Simulation summary

rev-vdW-DF2 predicts that CH2N* → CH2* + N* on Mo(110) (remark: this method missed its lab check) has a barrier height from the adsorbed reactant to the transition state of 0.96 eV.
rev-vdW-DF2 predicts that decomposition of adsorbed CH3CH(CH)NCH to adsorbed CH3CHCH and adsorbed HCN on Al/Co-terminated CoAl(110) (remark: this method missed its lab check) has a barrier height from the adsorbed reactant to the transition state of 0.53 eV.
optB88-vdW//rev-vdW-DF2 gives CH2NCH2(ads) → CH2NCH(ads) + H(ads) on Ni-terminated δ-Ni2Si(100) (axes b < a < c) (remark: the same calculation in rev-vdW-DF2 missed its lab check) a barrier height from the adsorbed reactant to the transition state of 0.91 eV.
rev-vdW-DF2 gives RuO(CH2CHCHCH2)* → Ru(CH2CHCHCH2)* + O* on Ru(10-15) (remark: this method missed its lab check; a bond is so stretched that an adsorbate may be little more than its pieces) a barrier height from the adsorbed reactant to the transition state of 0.27 eV.